First-principles data

Q: What does HSE give for O substituting for Cl in a sheet of TeAsCl (1 in 12) (remark: doubtful)?
A: The conduction band minimum below the vacuum level is 5.34 eV.

Q: What does MACE-MPA-0 (machine-learned potential) give for orthorhombic V3Rh2 in Fmmm, no. 69?
A: The mean atomic volume is 13.8 Å3/atom.

Q: What does r²SCAN give for V_Sc⁰ (next to 3 As and 3 Sb) in monoclinic Sc6Sb2As3Te in C2/m, no. 12 (calculated in a cell of 36 atoms)?
A: The mean outward NN displacement Δr around the defect is -0.003 Å and the maximum host-atom displacement is 0.088 Å.

Q: What does HSE give for Hf_Zr in cubic ZrRhSb in F-43m, no. 216 (1/8 substitution)?
A: The calculated largest eigenvalue gap in the neighborhood of the Fermi level is 1.580 eV and the calculated electronic gap between occupied and empty levels is 1.580 eV.

Task: estimate the HSE03 result for rhombohedral BeZn3S2Se2 in R3m, no. 160.
Answer: calculated E_gap 2.69 eV

Q: What does SevenNet-l3i5+D3(BJ) (machine-learned potential) give for the (100) surface of Rb4KF5 in I4/mmm (7.9 Å film)?
A: The E_surf is 0.51 J m-2.

Q: What does GGA-PBEsol give for Hf2Pt3 in Fmmm?
A: The DOS near E_F (about ±0.4 eV) is 0.463 states/eV per atom.

Task: estimate the MACE-MPA-0 (machine-learned potential) result for monoclinic FePt2Ni8 in C2/m, no. 12.
Answer: isotropic shear modulus μ (Hill approximation) 87.25 GPa, Young's modulus E in the Hill approximation 230.6 GPa, Poisson's ratio (Hill) 0.321, speed of sound (longitudinal, polycrystalline) 5.361 km s⁻¹, transverse elastic wave velocity in the polycrystal 2.750 km s⁻¹ and Debye temperature from elastic wave velocities 400.8 K